Simulation summary

Calculations on V2AlZn2 in P1 with HISS (remark: doubtful: the cell and its end members may not have kept one structure) yield a ΔE_mix vs. C2/m V2Al3 and C2/m V2Zn3 of 79.16 meV/atom.